## TiRh₂Sn in I4/mmm, W incorporated on the Ti sublattice (W_Ti), on 1 of 8 sublattice sites
LDA results
remark: doubtful: it includes the strain energy of another functional's geometry
substitution energy: 2.64 eV

## HfZr₂TiN₂ in Amm2, S incorporated on the N sublattice (S_N) (next to 2 Hf, 2 Ti and 2 Zr), on 1 of 8 sublattice sites
r2SCAN results
substitution energy: 1.20 eV

## Ti₂Te₃ in R-3, As incorporated on the Te sublattice (As_Te), on 1 of 18 sublattice sites
PET-OMAD-S (machine-learned potential) results
substitution energy: 0.21 eV

## kesterite Cu2ZnSnSe4 in I-4, Te substituting for Cu (site 1 of 2), 1 in 8
LDA results
remark: doubtful: it includes the strain energy of another functional's geometry
substitution energy: 2.17 eV

## Y₂Pt₃AlGe₄ in P-4m2, Pb incorporated on the Ge sublattice (Pb_Ge) (site 3 of 3), on 1 of 16 sublattice sites
r2SCAN results
substitution energy: 1.44 eV

## Hf2PdNi3Al2 in P-4m2, Mn substituting for Ni (site 2 of 3), 1 in 12
TM results
substitution energy: 0.62 eV

## TaW3S5Se3 in Pm, V substituting for W (next to 2 S and 4 Se), 1 in 6
SevenNet-l3i5 (machine-learned potential) results
remark: doubtful: it includes the strain energy of another functional's geometry
substitution energy: -0.44 eV

## Ga₂AlNP₂ in Cm, Zn incorporated on the Ga sublattice (Zn_Ga) (site 1 of 4), on 1 of 12 sublattice sites
PBEsol results
substitution energy: 0.56 eV